SrY2IrO6 [P2_1/c], Ir-193 Mossbauer data
functional: r2SCAN
isomer shift against Ir metal (Ir): -1.22 mm/s